amorphous In-Zn mixed oxide with a molar In-to-Zn ratio of 1:5, Zn atom (bonded to 4 O; 2.05 Å from the defect) at an O vacancy with one H 4.0 Å away (charge -1; as H on metal; the missing O was bonded to 4 Zn; the metals nearest to the vacant site are In at 1.9 Å, Zn at 2.0 Å, Zn at 2.0 Å, Zn at 2.0 Å and In at 3.2 Å) by r2SCAN (remark: not checked against measurements; a learned potential made the glass; it may ionize in a larger cell; metals trap two of the electrons, and in HSE06 such forms are almost never as stable as charge +1; without the cell's charged background, about 0.2 eV higher per unit of positive charge; with the core hole its sign may differ) -> initial-state ΔBE(Zn 1s) vs. the Zn mean in the defect-free film 0.27 eV, initial-state Zn 1s core-level shift (CLS) from the same atom's binding energy in the pristine structure 0.19 eV
HfZrO4 (space group Pc), Ga replacing Hf paired with Ta replacing Hf (Ga_Hf–Ta_Hf), polar orthorhombic phase, Hf and Zr in alternate (001) planes, charge -1, spin 1/2, about C1 symmetry, nucleus: O with 1 Ta at 2.04 Å, 1 Zr at 2.13 Å and 1 Hf at 2.15 Å, 2.04 Å from the atom with the most spin by r2SCAN on HSE06 geometries (remark: in a test radical the isotropic part was over 25% off the all-electron value) -> ¹⁷O Fermi contact term -0.04 MHz, anisotropic part b of the ¹⁷O hyperfine interaction (A∥ = a_iso + 2b) -3.10 MHz